DFT results

Crystal, System, Method, Remark, Result
"ClF₃ adsorbed on Cl-terminated Si(111), with one Cl on each top Si atom", 0.87 intact molecules per nm², ωB97M-V//r2SCAN+rVV10, "not checked against measurements; at best metastable, as a reacted form is lower in r2SCAN+rVV10", adsorption energy (negative if bound) -0.19 eV
SiFI₃/CoSi₂(110) with mixed Co/Si termination, -, rev-vdW-DF2, this method missed its lab check, "adsorption energy (negative if bound) -1.04 eV; formation energy (against HF(g), SiH4(g), HI(g) and H2(g)) -4.21 eV"
CH₃CHCH₂/RuAl(110) with mixed Al/Ru termination, -, r2SCAN+rVV10//rev-vdW-DF2, the same calculation in rev-vdW-DF2 missed its lab check; the slab's lower magnetic state isn't used, adsorption energy (negative if bound) -1.55 eV; formation energy (against CH4(g) and H2(g)) 1.61 eV
"SiMe3Cl adsorbed on GaN(0001), with three F for every four top Ga atoms", 0.95 intact molecules per nm², r2SCAN+rVV10 in VASP, "not checked against measurements; the slab has an unscreened polarization field; at best metastable, as a reacted form is lower in r2SCAN+rVV10; a bond of the surface opens", adsorption energy (negative if bound) -1.33 eV
HCHO on acac-precovered Ru(0001) (2.5 acac/nm²), "1.59 nm² cell, acac: acetylacetonate", r2SCAN+rVV10//rev-vdW-DF2, the same calculation in rev-vdW-DF2 missed its lab check on clean surfaces, adsorption energy (negative if bound) -1.51 eV
Ir(Me-amd)(CO)2 adsorbed on Ir(111) precovered with 23.6 B per nm², "1.61 nm² cell, Me-amd: N,N'-dimethylacetamidinate", rev-vdW-DF2, "this method missed its lab check on clean surfaces; the surface itself rearranges; the layer rearranges into a higher form than its reference, and a lower one may exist; the search may have missed a lower arrangement of the layer", adsorption energy (negative if bound) -3.22 eV; change in adsorption energy from the clean surface (positive if weaker) 0.17 eV
N2 adsorbed on Mo(110) precovered with 2.3 (Cp) per nm², 1.75 nm² cell, RPBE//rev-vdW-DF2, the same calculation in rev-vdW-DF2 missed its lab check on clean surfaces, adsorption energy (negative if bound) -0.60 eV
"pyridine adsorbed on fluorinated monoclinic ZrO2(001), with 7.5 bridging F per nm²", "coverage 0.93 per nm², intact", HSE06-D3//r2SCAN+rVV10, not checked against measurements, adsorption energy (negative if bound) -1.55 eV
acetylacetone (enol) adsorbed on α-cristobalite SiO2(101) with 4.9 Si-H per nm², 0.61 intact molecules per nm², RPBE-D3//r2SCAN+rVV10, "not checked against measurements; at best metastable, as a reacted form is lower in r2SCAN+rVV10", adsorption energy (negative if bound) -0.40 eV
MeNH2 adsorbed on bare monoclinic HfO2(-111), 0.76 intact molecules per nm², ωB97M-V//r2SCAN+rVV10, -, adsorption energy (negative if bound) -1.63 eV
AlH(CH₃)₂/Al-terminated θ-CuAl₂(001) with 2.2 dmap nm⁻² preadsorbed, "1.83 nm² cell, dmap: 1-dimethylamino-2-propoxide", RPBE//rev-vdW-DF2, "the same calculation in rev-vdW-DF2 missed its lab check on clean surfaces; the layer rearranges into a higher form than its reference, and a lower one may exist", adsorption energy (negative if bound) -0.49 eV
CH₃ adsorbed on Si-terminated NbSi₂(10-12) precovered with 16.9 Nb per nm², supercell area of 1.53 nm², RPBE//rev-vdW-DF2, the same calculation in rev-vdW-DF2 missed its lab check on clean surfaces; the surface itself rearranges; the layer rearranges into a lower form than its reference; an adsorbed state may be short-lived; the layer is metastable, adsorption energy (negative if bound) -2.11 eV; change in adsorption energy from the clean surface (positive if weaker) -0.09 eV
CH₄ on the bare (11-20) face of 4H-SiC, 0.93 intact molecules per nm², rev-vdW-DF2//r2SCAN+rVV10, the same calculation in r2SCAN+rVV10 missed its lab check, adsorption energy (negative if bound) -0.18 eV
Mo((CH3)3CN)2(N(CH3)2)2 adsorbed on Si-terminated tetragonal MoSi2(112) precovered with 19.4 Mo per nm², supercell area of 1.65 nm², r2SCAN+rVV10//rev-vdW-DF2, the same calculation in rev-vdW-DF2 missed its lab check on clean surfaces; an adsorbed state may be short-lived, adsorption energy (negative if bound) -6.93 eV; change in adsorption energy from the clean surface (positive if weaker) -3.46 eV
GaMe3 adsorbed on bare amorphous Al2O3, "coverage 0.90 per nm², intact", r2SCAN+rVV10 in VASP, "not checked against measurements; partly dissociated, with a bond stretched by over 18%; one small patch, and a learned potential made the glass; at best metastable, as a reacted form is lower in r2SCAN+rVV10", adsorption energy (negative if bound) -1.94 eV
MoCl₅ on fluorinated wurtzite ZnO(10-10) with 11.9 F/nm², 0.75 intact molecules per nm², ωB97M-V//r2SCAN+rVV10, "not checked against measurements; partly dissociated, with a bond stretched by over 18%; the surface is metastable, as it has a lower form; at best metastable, as a reacted form is lower in r2SCAN+rVV10; a bond of the surface opens", adsorption energy (negative if bound) -2.53 eV
Si(OEt)4 adsorbed on bare Cu2O(111), "coverage 0.81 per nm², intact", rev-vdW-DF2//r2SCAN+rVV10, not checked against measurements, adsorption energy (negative if bound) -1.74 eV
atomic I adsorbed on Si-terminated Mo5Si3(110), -, r2SCAN+rVV10//rev-vdW-DF2, the same calculation in rev-vdW-DF2 missed its lab check, adsorption energy (negative if bound) -3.14 eV; formation energy (against HI(g) and H2(g)) -2.05 eV
"RhCl₃ adsorbed on the Cl-precovered (5.9 nm⁻²), Al/Rh-terminated RhAl(110) surface", supercell area of 1.01 nm², rev-vdW-DF2, this method missed its lab check on clean surfaces; an adsorbed state may be short-lived, adsorption energy (negative if bound) -3.19 eV
SF₆ on the fluorinated (111) surface of bixbyite Y₂O₃ carrying 3.1 bridging F atoms per nm², 0.52 intact molecules per nm², rev-vdW-DF2//r2SCAN+rVV10, not checked against measurements, adsorption energy (negative if bound) -0.37 eV
atomic Cl adsorbate on the Si termination of NiSi₂(111) after preadsorption of I to an areal density of 6.1 atoms/nm², supercell area of 1.15 nm², RPBE//rev-vdW-DF2, the same calculation in rev-vdW-DF2 missed its lab check on clean surfaces, adsorption energy (negative if bound) -2.66 eV; change in adsorption energy from the clean surface (positive if weaker) 0.56 eV
AlH(CH₃)₂ on Me-amd-precovered Al/Sc-terminated Al₃Sc(111) (2.5 Me-amd/nm²), "2.03 nm² cell, Me-amd: N,N'-dimethylacetamidinate", RPBE//rev-vdW-DF2, the same calculation in rev-vdW-DF2 missed its lab check on clean surfaces, adsorption energy (negative if bound) 0.51 eV
"atomically adsorbed iodine on CO-covered Mo₃Si(110) (Si-terminated, initial CO coverage 3.0/nm²)", supercell area of 1.35 nm², r2SCAN+rVV10//rev-vdW-DF2, the same calculation in rev-vdW-DF2 missed its lab check on clean surfaces, adsorption energy (negative if bound) -2.63 eV; change in adsorption energy from the clean surface (positive if weaker) -0.08 eV
"HfCp(NMe2)3 adsorbed on fluorinated bixbyite In2O3(111), with 3.4 bridging F per nm²", 0.56 intact molecules per nm², ωB97M-V//r2SCAN+rVV10, not checked against measurements; a bond of the surface opens, adsorption energy (negative if bound) -2.79 eV